{"compound": "rutile (O₂Ti)", "system": "O vacancy defect, charge +1, spin 1/2, about Cs symmetry, nucleus: Ti with 6 O at 1.91 to 1.99 Å, 3.51 Å from the atom with the most spin", "method": "PBEsol on HSE06 geometries", "remark": "hardly checked against measurements for such a metal; the defect's images may have set the spin's place; its structure isn't quite that of the measured centre; the orbital term is left out, and may be large", "axial ⁴⁷Ti hyperfine coupling b (A∥ = a + 2b) [MHz]": -0.48}